Computed values

| Crystal | Theory | Remark | Result |
|---|---|---|---|
| rhombohedral CaCO3(0001) contacted by hexagonal WC(11-20) | r²SCAN+rVV10 with HSE06 band edges | this method failed a lab check: a barrier's change between two metals on one substrate | n-type Schottky barrier 3.63 eV; p-type Schottky barrier 3.51 eV |
| P4132 Nb3Al2C(110) on P4mm BaTiO3(110) | r²SCAN+rVV10 with HSE06 band edges | this method failed a lab check: a barrier's change between two metals on one substrate | n-type Schottky barrier 0.0480 eV; p-type Schottky barrier 3.24 eV |
| Os contact to Ga2AsSb(001) | r²SCAN with HSE06 band edges | this method failed a lab check: a barrier's change between two contacts on one III–V crystal; this method failed a lab check: a barrier's change between two nitrides or other such compounds on Si or Ge | n-type Schottky barrier 0.0414 eV; p-type Schottky barrier 0.370 eV |
| GaTe monolayer on a NbS2 electrode | r²SCAN+rVV10 with HSE06 band edges | this method failed a lab check: a barrier's change between two contacts, against spectra | n-type Schottky barrier 1.76 eV; p-type Schottky barrier 0.362 eV |
| orthorhombic AlGaN2(010) [wurtzite (10-10)] contacted by D0a Cu3Al(001) | r²SCAN+rVV10 with HSE06 band edges | this method failed a lab check: a barrier's change between two metals on one substrate | n-type Schottky barrier 1.94 eV; p-type Schottky barrier 2.45 eV |
| Rh(001) on SrSnO3(001) (orthorhombic perovskite structure) | r²SCAN+rVV10 with HSE06 band edges | - | n-type Schottky barrier 0.720 eV |
| Rh(001) on ScPO4(100) (zircon structure) | r²SCAN+rVV10 with HSE06 band edges | - | n-type Schottky barrier 2.47 eV |
| I41/amd Mo2N(001) on P42/mnm ZnF2(100) | r²SCAN+rVV10 with HSE06 band edges | this method failed a lab check: a barrier's change between two metals on one substrate | n-type Schottky barrier 0.876 eV; p-type Schottky barrier 5.28 eV |
| P-3m1 HfTe2(0001) on Fm-3m Na2Te(111) | r²SCAN+rVV10 with HSE06 band edges | this method failed a lab check: a barrier's change between two metals on one substrate | n-type Schottky barrier 2.55 eV; p-type Schottky barrier 0.172 eV |
| Pt contact to In2AsP(110) | r²SCAN with HSE06 band edges | this method failed a lab check: a barrier's change between two contacts on one III–V crystal; this method failed a lab check: a barrier's change between two nitrides or other such compounds on Si or Ge | n-type Schottky barrier 0.0242 eV; p-type Schottky barrier 0.727 eV |
| tetragonal GeO2(110) contacted by Fe2P-type Pd2Si(0001) | r²SCAN+rVV10 with HSE06 band edges | this method failed a lab check: a barrier's change between two metals on one substrate | n-type Schottky barrier 0.121 eV; p-type Schottky barrier 3.63 eV |
| MoTe2 monolayer on a 1T-TaS2 electrode | r²SCAN+rVV10 with HSE06 band edges | this method failed a lab check: a barrier's change between two contacts, against spectra | n-type Schottky barrier 1.16 eV; p-type Schottky barrier 0.218 eV |
| trirutile ZnSb2O6(101) contacted by hexagonal Ti(10-10) | r²SCAN+rVV10 with HSE06 band edges | this method failed a lab check: a barrier's change between two metals on one substrate | n-type Schottky barrier -0.654 eV; p-type Schottky barrier 3.47 eV |
| Pm-3m TiIr3(110) on I-42d CuAlS2(110) | r²SCAN+rVV10 with HSE06 band edges | this method failed a lab check: a barrier's change between two metals on one substrate | n-type Schottky barrier 1.60 eV; p-type Schottky barrier 1.53 eV |
| tetragonal AgLaOS(001) contacted by hexagonal V2AlC(0001) | r²SCAN+rVV10 with HSE06 band edges | this method failed a lab check: a barrier's change between two metals on one substrate | n-type Schottky barrier 1.64 eV; p-type Schottky barrier 0.752 eV |
| tetragonal SnO2(110) contacted by tetragonal TaTe4(100) | r²SCAN+rVV10 with HSE06 band edges | this method failed a lab check: a barrier's change between two metals on one substrate | n-type Schottky barrier -0.333 eV; p-type Schottky barrier 3.19 eV |